Task: estimate the AM05 result for TiAlSi in Pm (remark: doubtful: it includes the strain energy of another functional's geometry).
Answer: ΔH_mix relative to TiSi₂ (Cmcm) and TiAl₂ (Cmcm) -21.93 meV atom⁻¹